Calculations on the gas-phase reaction Sn(OMe)4 + H2S → Sn(OMe)3(SH) + MeOH with transition-state theory on ωB97M-V//PBE0-D3(BJ) (remark: not checked against measurements; the reactants first form a complex; the barrier from the reactants' complex may be much higher) yield a log10 of the rate per molecule in s⁻¹ under 100 Pa of the co-reactant (200 °C) of 1.7, a log10 of the rate per molecule in s⁻¹ under 100 Pa of the co-reactant (300 °C) of 1.8 and a log10 of the rate per molecule in s⁻¹ under 100 Pa of the co-reactant (400 °C) of 1.9.
With transition-state theory on ωB97M(2)//PBE0-D3(BJ), we obtain for the gas-phase reaction GeBr4 + HF → GeFBr3 + HBr (remark: not checked against measurements; the barrier from the reactants' complex may be much higher) a log10 of the rate per molecule in s⁻¹ under 100 Pa of the co-reactant (200 °C) of -10.6, a log10 of the rate per molecule in s⁻¹ under 100 Pa of the co-reactant (300 °C) of -8.1 and a log10 of the rate per molecule in s⁻¹ under 100 Pa of the co-reactant (400 °C) of -6.4.
With transition-state theory on ωB97M-V//PBE0-D3(BJ), we obtain for the gas-phase reaction Rh(thd)(C2H4)2 + H2 → RhH(C2H4)2 + Hthd (thd: 2,2,6,6-tetramethyl-3,5-heptanedionato) (remark: not checked against measurements; the saddle lies below the separated products; oxidative addition wasn't searched) a log10 of the rate per molecule in s⁻¹ under 100 Pa of the co-reactant (200 °C) of -8.7, a log10 of the rate per molecule in s⁻¹ under 100 Pa of the co-reactant (300 °C) of -6.4 and a log10 of the rate per molecule in s⁻¹ under 100 Pa of the co-reactant (400 °C) of -4.7.
Calculations on the gas-phase reaction Sb(NEtMe)3 + NH3 → Sb(NH2)(NEtMe)2 + HNEtMe with transition-state theory on r2SCAN-D4//PBE0-D3(BJ) (remark: not checked against measurements; the barrier from the reactants' complex may be much higher) yield a log10 of the rate per molecule in s⁻¹ under 100 Pa of the co-reactant (200 °C) of -5.2, a log10 of the rate per molecule in s⁻¹ under 100 Pa of the co-reactant (300 °C) of -3.9 and a log10 of the rate per molecule in s⁻¹ under 100 Pa of the co-reactant (400 °C) of -3.0.